First-principles data

At the GFN1-xTB (tight binding) level, ordered Ga₀.₇₅Al₀.₂₅P in #115 (-0.75% isotropic strain within the (001) plane) shows an energy relative to the unstrained cell of 0.809 meV/atom and a mean in-plane stress, positive in tension of -0.792 GPa. At the r2SCAN level, the cesium thallium bromide Cs₄TlBr₅ in #79 (+1% (001) biaxial strain, out-of-plane dimension fixed) shows an energy relative to the unstrained cell of 0.946 meV/atom and a mean in-plane stress, positive in tension of 0.317 GPa. At the PBEsol level, CdAlSiN₃ in #4 (+3% isotropic strain within the (100) plane) shows an energy relative to the unstrained cell of 22.81 meV/atom and a mean in-plane stress, positive in tension of 10.55 GPa. According to PET-OMat-S+D3(BJ) (machine-learned potential), ordered Sc₀.₃₇₅In₀.₃₇₅Ga₀.₂₅N in #10 (+2.4% isotropic strain within the (010) plane) has an energy relative to the unstrained cell of 14.42 meV/atom and a mean in-plane stress, positive in tension of 8.236 GPa. At the r2SCAN level, TaMo5 in Cmmm (+2% biaxial strain in the (001) plane) (remark: doubtful) shows an energy relative to the unstrained cell of 16.38 meV/atom. At the r2SCAN level, chalcopyrite ZnGeP₂ in #122 (+3.6% (001) biaxial strain, out-of-plane dimension fixed) shows an energy relative to the unstrained cell of 28.04 meV/atom and a mean in-plane stress, positive in tension of 5.866 GPa. At the PET-OMAD-S (machine-learned potential) level, Pb₅SnS₂Te₄ in #6 (-1.2% isotropic strain within the (100) plane) shows an energy relative to the unstrained cell of 1.378 meV/atom and a mean in-plane stress, positive in tension of -0.601 GPa. At the LDA level, the cesium copper selenide CsCuSe in #63 (-2.4% uniaxial strain parallel to [100]) shows an energy relative to the unstrained cell of 1.316 meV/atom and a uniaxial stress, positive in tension of -0.514 GPa.